Calculated properties

InGaTe2, sheet by PBE0@PBE (remark: doubtful) -> ionisation energy 6.1 eV
CuGa5S8 [P-42m] by PBE+D3(BJ) -> computed E_gap 1.2 eV [experimental value: CuGa5S8 (amorphous): band gap = 2.0 eV (film, spray-pyrolysed)]
WMoSe4 [P-6m2] by rev-vdW-DF2 -> bulk modulus B0 50 GPa
Co5Pt4Fe2Mn [#47] by SevenNet-l3i5 (machine-learned potential) -> lowest zone-centre optic mode frequency (negative when imaginary) -55.70 cm-1
MgHfSi2O7 [C2] by HSE06@PBE -> computed min. direct gap 6.691 eV
rock-salt tin monophosphide [#225] by r2SCAN+rVV10 -> atomic volume 21 Å^3/atom
BaCa2Bi2 [Cmc21] by GGA-PBE -> ΔEf -0.9 eV atom⁻¹
Co2RuTa [#123] by GGA-PBEsol -> ΔEf -0.2 eV atom⁻¹